Simulation summary

## FeTa$_{2}$O$_{6}$ (010) (C2/m, #12), 5.6 Å film
r2SCAN+rVV10 results
conduction band minimum below the vacuum level: 2.8 eV

## Gd$_{2}$Ge$_{2}$O$_{7}$ (C2/m, #12), neutral $\mathrm{V_{Ge}}$ center, 33-atom cell
DFT-HSE06 results
remark: doubtful
computed largest E$_{g}$ near the Fermi energy: 2.727 eV

## ordered Cs$_{0.5}$Rb$_{1.5}$TeCl$_{4}$Br$_{2}$ (P$\bar{4}$m2, #115)
DFT-PBEsol results
hole effective mass (harmonic mean over directions): 1.305 mₑ
highest zone-center phonon frequency of the computed cell: 270.9 cm^-1
alloy formation enthalpy from the I4/mmm parent compounds Cs$_{2}$TeCl$_{4}$Br$_{2}$ and Rb$_{2}$TeCl$_{4}$Br$_{2}$: 0.562 meV atom⁻¹

## BeGeN2 (Pna21), (010) surface, 8.9 Å film
vdW-DF2 results
ionization potential (IP): 6.4 eV